DFT (r2SCAN) run on V3SiS6 (space group P63/mcm) finished: Si–S nearest-neighbor distance = 2.36 Å, V–S nearest-neighbor distance = 2.36 Å
r2SCAN+rVV10 run on AuBr2Rb (space group R-3m, #166) finished: Au–Br nearest-neighbor distance = 2.39 Å, Rb–Br nearest-neighbor distance = 3.41 Å
r2SCAN+rVV10 run on Cs3MoSe3 (space group C2/m) finished: closest Mo–Mo contact distance = 2.26 Å, Mo–Se nearest-neighbor distance = 2.44 Å, Cs–Se nearest-neighbor distance = 3.44 Å
DFT (r2SCAN) run on Sc4AgAl (space group C2/m) finished: Sc–Ag nearest-neighbor distance = 2.95 Å, Sc–Al nearest-neighbor distance = 2.95 Å
DFT (r2SCAN) run on CaPd6Si4 (space group P-6m2) finished: Pd–Si nearest-neighbor distance = 2.42 Å, Ca–Si nearest-neighbor distance = 3.06 Å
r2SCAN+rVV10 run on KAgCdSe2 (space group Cmme) finished: Ag–Se nearest-neighbor distance = 2.47 Å, Cd–Se nearest-neighbor distance = 2.71 Å, K–Se nearest-neighbor distance = 3.44 Å
DFT (r2SCAN) run on GaMg4Zn3 (space group R-3m, #166) finished: Mg–Zn nearest-neighbor distance = 2.80 Å, Mg–Ga nearest-neighbor distance = 2.85 Å
DFT (r2SCAN) run on ScVRu2 (space group Fm-3m) finished: Sc–Ru nearest-neighbor distance = 2.67 Å, V–Ru nearest-neighbor distance = 2.67 Å
DFT (r2SCAN) run on Sr2Ca (space group Cmcm) finished: Sr–Ca nearest-neighbor distance = 4.09 Å
r2SCAN+rVV10 run on Cl8NpRbZn2 (space group R-3, #148) finished: Zn–Cl nearest-neighbor distance = 2.18 Å, Np–Cl nearest-neighbor distance = 2.75 Å, Rb–Cl nearest-neighbor distance = 3.62 Å
DFT (r2SCAN) run on MgNNiRh2 (space group P4/mmm, #123) finished: Ni–N nearest-neighbor distance = 1.86 Å, Rh–N nearest-neighbor distance = 2.04 Å, Mg–Rh nearest-neighbor distance = 2.76 Å
DFT (r2SCAN) run on ordered Hf0.5Ti0.5Zn3 (space group P4/mmm, #123) finished: Ti–Zn nearest-neighbor distance = 2.73 Å, closest Zn–Zn contact distance = 2.73 Å, Hf–Zn nearest-neighbor distance = 2.80 Å
r2SCAN+U run on CuZn2TeO6 (space group P21/c) finished: Cu–O nearest-neighbor distance = 1.87 Å, Te–O nearest-neighbor distance = 1.91 Å, Zn–O nearest-neighbor distance = 2.01 Å
DFT (r2SCAN) run on Co3Mg2Zn (space group R-3m, #166) finished: closest Co–Co contact distance = 2.42 Å, Co–Zn nearest-neighbor distance = 2.48 Å, Mg–Co nearest-neighbor distance = 2.84 Å
DFT (r2SCAN) run on Al2CuZr4 (space group I4mm, #107) finished: Zr–Cu nearest-neighbor distance = 2.83 Å, Zr–Al nearest-neighbor distance = 2.96 Å
DFT (r2SCAN) run on NaO9P3Sr (space group P-1, #2) finished: P–O nearest-neighbor distance = 1.48 Å, Na–O nearest-neighbor distance = 2.26 Å, Sr–O nearest-neighbor distance = 2.46 Å